[DFT-r2SCAN] YScGe2(110) slab in #59: surface energy σ = 1.04 J/m²
[r²SCAN+rVV10] RbLaSe2 in #166, As_Se: spectral width of the emission at room temperature = 0.37 eV, Huang-Rhys factor of the defect = 24.1
[a fit to the RPA's screening (on r²SCAN's bands)] Li4BrCl3 in P-43m: screening parameter = 1.22 Å⁻¹
[DFT-r2SCAN] CuAl2-type FeSn2: magnetic moment per atom = 0.00 Bohr magnetons per atom
[DFT-r2SCAN] LuTaOs2 in #225: ΔH_f = -0.43 eV per atom
[B3LYP-D3(BJ)] Si(SMe)4, 250 °C: E_TS on oxide = 0.88 eV, reaction energy E_rxn on the oxide substrate = -0.65 eV
[r²SCAN+rVV10] MgH2F4 in Pnnm, (011) surface: surface energy σ = 0.45 J/m²
[DFT-r2SCAN] TiAs(10-12) slab in #194: surface energy σ = 1.37 J/m²
[r²SCAN+rVV10] BaGe2 in #191: computed band gap E_g = 0.00 eV [measured: BaGe2 (orthorhombic, Pnma): band gap = 1.0 eV]
[r²SCAN+rVV10] K3Au5In(101) slab in #74: surface energy σ = 0.59 J/m²
[DFT-r2SCAN] Pb4PtZr3O12 in #161: cell volume per atom = 13.9 Å³ per atom
[RPBE] YZn2 in Imma, (011) surface: dissociative adsorption barrier of gas-phase NH3 (RPBE) = 0.18 eV, dissociation barrier of adsorbed NH3 (RPBE) = 0.94 eV, RPBE energy of the NH3 dissociation transition state relative to the gas-phase molecule and clean surface = 0.18 eV, RPBE molecular adsorption energy of NH3 = -0.76 eV, dissociative chemisorption energy of NH3 with fragments on neighbouring sites at the RPBE level = -1.00 eV
[DFT-r2SCAN] RbVO3 in #57: magnetic moment per atom = 0.00 Bohr magnetons per atom
[PBEsol] Si: the Si(001) surface with 1 B, 1 Cl and 2 H added, structure c2870d: energy relative to the starting structure = -4.36 eV
[DFT-PBEsol] AgSc4InS8 in #216: computed minimum direct band gap = 0.23 eV
[DFT-r2SCAN] Sr7Ni5Ga2O20 in #5: mass density = 5.52 g cm⁻³, energy relative to the most stable decomposition products = 36 meV atom⁻¹, cohesive energy per atom = 4.98 eV per atom
[DFT-PBE] Cu deposited at 470 K and 0.65 ML/s on Pd(100) under −2% strain: terrace diffusion barrier E_d = 0.634 eV, step-descent barrier = 0.487 eV
[DFT-r2SCAN] AcRh6GaGe3 in #107: cell volume per atom = 17.4 Å³ per atom
[DFT-r2SCAN] EuGaSiH in #156 (remark: the magnetic order is undecided): magnetic moment per atom = 1.75 Bohr magnetons per atom
[DFT-PBE] C49 HfSi2 in Cmcm: mass density = 7.92 g cm⁻³, energy relative to the most stable decomposition products = -20 meV atom⁻¹, cohesive energy per atom = 5.74 eV per atom, electronic DOS g(E_F) = 0.24 per eV per atom [measured: density = 8.03 g/cm³ (theoretical density)]
[optB86b-vdW] PbOF(100) slab in #15: valence band maximum below the vacuum level = 5.75 eV
[DFT-r2SCAN] Zn3S2Cl2 in #47: ΔH_f = -1.11 eV per atom
[DFT-r2SCAN] SrHf2Pd2 in I4/mmm: mass density = 10.08 g cm⁻³, energy relative to the most stable decomposition products = 25 meV atom⁻¹, cohesive energy per atom = 5.09 eV per atom, electronic DOS g(E_F) = 0.51 per eV per atom
[DFT-r2SCAN] Na2MgAlF7 weberite: magnetic moment per atom = 0.00 Bohr magnetons per atom